HSE06 + one-dimensional multiphonon theory run on rutile TiO2 in P42/mnm, tetragonal, iridium incorporated on the titanium sublattice, total magnetic moment 3 μB for q = +2 and 2 μB for q = +1 (remark: depends on the cell's size; from an extrapolated curve; other routes probably dominate; such values missed their lab check badly, and real capture can be far faster) finished: σ_n (direct multiphonon, 300 K, q = +2) = 1.8e-21 cm², σ_n (direct multiphonon, 150 K, q = +2) = 6.4e-22 cm², σ_n (direct multiphonon, 450 K, q = +2) = 7.7e-21 cm², electron capture coefficient C_n at 300 K by direct multiphonon capture, initial charge state +2 = 2.2e-14 cm³/s, activation energy of the electron capture cross-section near 300 K, charge state +2 = 0.07 eV
r2SCAN + one-dimensional multiphonon theory with HSE06 coupling run on corundum (Al2O3), yttrium–vacancy complex (Y(Al)–v(O)), total magnetic moment 0 μB for q = 0 and 1 μB for q = -1 (remark: such values missed their lab check badly, and real capture can be far faster) finished: σ_n (direct multiphonon, 300 K, q = 0) = 1.6e-16 cm²
HSE06 + one-dimensional multiphonon theory run on ZB GaAs, tin incorporated on the arsenic sublattice, total magnetic moment 1 μB for q = 0 and 0 μB for q = -1 (remark: from an extrapolated curve; near or past the s-wave limit, so it only shows fast capture; such values missed their lab check badly, and real capture can be far faster) finished: hole-capture cross section of the -1 charge state at 300 K, direct multiphonon process = 2e-13 cm², hole-capture cross section of the -1 charge state at 150 K, direct multiphonon process = 1.9e-13 cm², hole-capture cross section of the -1 charge state at 450 K, direct multiphonon process = 1.9e-13 cm², C_p (300 K, direct multiphonon capture, defect charge q = -1 before capture) = 3.1e-06 cm³/s, activation energy of the hole capture cross section near 300 K for charge state -1 = 0.00 eV
HSE06 + one-dimensional multiphonon theory run on 4H-SiC, carbon–carbon complex (C(i)–C(i)), total magnetic moment 0 μB for q = +2 and 1 μB for q = +1 (remark: such values missed their lab check badly, and real capture can be far faster) finished: hole-capture cross section of the +1 charge state at 300 K, direct multiphonon process = 1.4e-18 cm², hole-capture cross section of the +1 charge state at 150 K, direct multiphonon process = 2.4e-19 cm², hole-capture cross section of the +1 charge state at 450 K, direct multiphonon process = 2.8e-18 cm², C_p (300 K, direct multiphonon capture, defect charge q = +1 before capture) = 1.2e-11 cm³/s, activation energy of the hole capture cross section near 300 K for charge state +1 = 0.05 eV
HISS + one-dimensional multiphonon theory with HSE06 coupling run on wurtzite GaN, cadmium–magnesium complex (Cd(Ga)–Mg(Ga)), total magnetic moment 1 μB for q = -1 and 0 μB for q = -2 (remark: the pair isn't bound at some charges; from an extrapolated curve; other routes probably dominate; such values missed their lab check badly, and real capture can be far faster) finished: hole-capture cross section of the -2 charge state at 300 K, direct multiphonon process = 1e-17 cm²
HISS + one-dimensional multiphonon theory with HSE06 coupling run on HfZrO4 in Pc, monoclinic, gold incorporated on the hafnium sublattice, total magnetic moment 0 μB for q = -3 and 1 μB for q = -4 (remark: it has rearranged away from the named sites; one charge is never the lowest (negative U); the carrier changes its orbital on the way; from an extrapolated curve; the repulsion is overstated; such values missed their lab check badly, and real capture can be far faster) finished: σ_n (direct multiphonon, 300 K, q = -3) = 2.5e-23 cm²
HISS + one-dimensional multiphonon theory with HSE06 coupling run on m-HfO2, aluminum–aluminum complex (Al(Hf)–Al(Hf)), total magnetic moment 2 μB for q = +2 and 1 μB for q = +1 (remark: the same atoms are lower as another defect; the host also self-traps holes; from an extrapolated curve; such values missed their lab check badly, and real capture can be far faster) finished: hole-capture cross section of the +1 charge state at 300 K, direct multiphonon process = 4.2e-18 cm²
DD-r2SCAN + one-dimensional multiphonon theory with HSE06 coupling run on InGaZnO4 in P2/m, N on O's site next to interstitial H, with its cations ordered, on the O site with 2 Ga + 2 Zn neighbours at a mean 2.03 Å, net spin 1 μB at charge +1 and 0 μB at charge 0, in a metastable form at charge 0 (remark: one charge is never the lowest (negative U); the pair isn't bound at some charges; depends on where the coupling is taken; such values missed their lab check badly, and real capture can be far faster) finished: σ_n (direct multiphonon, 300 K, q = +1) = 2.5e-15 cm², hole-capture cross section of the 0 charge state at 300 K, direct multiphonon process = 2.8e-17 cm²
HSE06 + one-dimensional multiphonon theory run on baddeleyite (ZrO2), iridium incorporated on the zirconium sublattice, total magnetic moment 3 μB for q = +2 and 2 μB for q = +1 (remark: the spin is unsure; the carrier changes its orbital on the way; the host also self-traps holes; such values missed their lab check badly, and real capture can be far faster) finished: hole-capture cross section of the +1 charge state at 300 K, direct multiphonon process = 1.6e-19 cm², hole-capture cross section of the +1 charge state at 150 K, direct multiphonon process = 2.2e-20 cm², hole-capture cross section of the +1 charge state at 450 K, direct multiphonon process = 4.3e-19 cm², C_p (300 K, direct multiphonon capture, defect charge q = +1 before capture) = 1e-12 cm³/s, activation energy of the hole capture cross section near 300 K for charge state +1 = 0.07 eV
HISS + one-dimensional multiphonon theory with HSE06 coupling run on diamond cubic Si in Fd-3m, In on Si's site next to In on Si's site, net spin 0 μB at charge 0 and 1 μB at charge -1 (remark: such values missed their lab check badly, and real capture can be far faster) finished: σ_n (direct multiphonon, 300 K, q = 0) = 2.3e-17 cm²